* chlorinated monoclinic HfO2(-111), with 2.3 terminal Cl and 6.9 bridging Cl per nm², surface Cl atom (bonded to 2 Hf; 0.5 Å below the surface's top heavy atom; one of 6 alike): r2SCAN+rVV10 d_min(Cl–Hf) 2.56 Å, distance from Cl to its farthest bonded Hf neighbor 2.70 Å